DFT-LDA gives Ta2Ti2CN3 [Cm] (remark: doubtful: it includes the strain energy of another functional's geometry) a formation energy of -1.39 eV/atom. GGA-PBEsol gives CoPdNiSi6 [Imm2] (+1.6% uniaxial deformation along [010]) a V/N of 13.7 Å³/atom. GGA-PBE gives a 2D sheet of ZrMoS4 (biaxially strained in plane by +1%) a VBM depth below vacuum of 6.22 eV. PET-OMat-S (machine-learned potential) predicts that In8Sb7As [Fmm2] has a V/N of 35.6 Å³/atom. SevenNet-l3i5 (machine-learned potential) gives RbBiF4 [R-3m] a V/N of 18.9 Å³/atom. GGA-PBEsol gives CeO2 [P42/mnm] an E − E_fluorite of 178.5 meV atom⁻¹. r²SCAN gives Sc2BN3 [P-3m1] a hole eff. mass (directional harmonic avg.) of 0.452 m_0. r2SCAN+rVV10 predicts that Pb2AlTaO6 [Fm-3m] has a lowest zone-centre optic mode frequency (negative when imaginary) of 32.33 cm^-1.